First-principles data

Within r²SCAN, interstitial O in amorphous InGaZnO4 of low density (5.53 g/cm³) (charge 0, as a peroxide ion, with O bonded to Zn at 1.89 Å, In at 2.10 Å, and O bonded to Ga at 1.88 Å, Zn at 2.13 Å) (remark: a learned potential made the glass) is found to have an oxygen–oxygen bond length of 1.466 Å, a largest harmonic vibrational wavenumber with only the defect atoms free to move of 929 1/cm and a mean Bader atomic charge QB of the specified O atoms of -0.70 e.